Formula; Space group; Method; Result
FeO6OsPa; No. 15; r2SCAN+U; "average Bader volume per Fe atom 10.3 Å3; average Bader volume per Pa atom 15.8 Å3; average Bader volume per Os atom 10.9 Å3; average Bader volume per O atom 12.5 Å3"
CrLa2O2Se2; No. 2; r²SCAN; "average Bader volume per La atom 20.1 Å3; average Bader volume per Cr atom 11.8 Å3; average Bader volume per O atom 12.9 Å3; average Bader volume per Se atom 31.7 Å3"
Gd5Si4; No. 62; r²SCAN; "average Bader volume per Gd atom 19.9 Å3; average Bader volume per Si atom 29.1 Å3"
Mo8Nb3Ta; No. 71; r²SCAN; "average Bader volume per Ta atom 15.7 Å3; average Bader volume per Nb atom 14.8 Å3; average Bader volume per Mo atom 17.0 Å3"
AuRbSe3; No. 15; r2SCAN+rVV10; "average Bader volume per Rb atom 28.1 Å3; average Bader volume per Au atom 29.2 Å3; average Bader volume per Se atom 30.3 Å3"
BiCa2SbZn; No. 59; r2SCAN+rVV10; "average Bader volume per Ca atom 15.3 Å3; average Bader volume per Zn atom 20.3 Å3; average Bader volume per Bi atom 45.1 Å3; average Bader volume per Sb atom 47.2 Å3"
LaY5Au6; Cmmm; r²SCAN; "average Bader volume per La atom 21.9 Å3; average Bader volume per Y atom 15.8 Å3; average Bader volume per Au atom 30.6 Å3"
Co2Ge2ScZn; No. 164; r²SCAN; "average Bader volume per Sc atom 11.4 Å3; average Bader volume per Co atom 13.1 Å3; average Bader volume per Zn atom 11.0 Å3; average Bader volume per Ge atom 18.9 Å3"